DFT results

At the PBEsol level, neutral interstitial tin (Sn$_\text{i}$) in La$_5$Ir$_2$Sn in Fmmm, orthorhombic (supercell of 32 atoms) shows a mean density of states in a window of roughly ±0.4 eV centred on E$_F$ of 0.878 states/eV per atom.

According to vdW-DF3-opt1, copper at the platinum position (Cu$_\text{Pt}$) (site 1 of 4) in RuRh$_4$Pt$_7$ in P$\bar{3}$m1, trigonal (doped with 14.3% copper) has a mean density of states in a window of roughly ±0.4 eV centred on E$_F$ of 1.459 states/eV per atom.

At the AM05 level, a neutral indium vacancy (V$_\text{In}$) (site 2 of 2) in ScInO$_3$ in R3, rhombohedral (supercell of 40 atoms) shows a net magnetic moment of the simulation cell (spin only) of 3 μ_B and a highest spin moment of any atom of 0.558 μ_B.

According to r2SCAN, a neutral hydrogen interstitial defect (H$_\text{i}$) in VNbO$_4$ in Pmma, orthorhombic (supercell size: 24 atoms, reference: pure elements) has an E$_{form}$ of 1.27 eV.

According to r2SCAN, zirconium at the calcium position (Zr$_\text{Ca}$) in CaTi$_3$Bi$_4$ in Fmmm, orthorhombic (sublattice concentration 1/4) has a mean density of states in a window of roughly ±0.4 eV centred on E$_F$ of 0.481 states/eV per atom.

According to r²SCAN+rVV10, the (100) surface of Ni7GaAs2 in I4/mmm (7.2 Å film) has a calculated band gap of 0.00 eV.

According to r2SCAN, ScIn$_3$Ga$_4$O$_{12}$ in C2/m, monoclinic has an E$_{mix}$ (ref. InGaO$_3$ and ScGaO$_3$, both P63/mmc) of 7.729 meV/atom.

According to MS-B86bl, germanium at the indium position (Ge$_\text{In}$) in Ag$_3$In in C2/m, monoclinic (sublattice concentration 1/8) has a mean density of states in a window of roughly ±0.4 eV centred on E$_F$ of 0.305 states/eV per atom.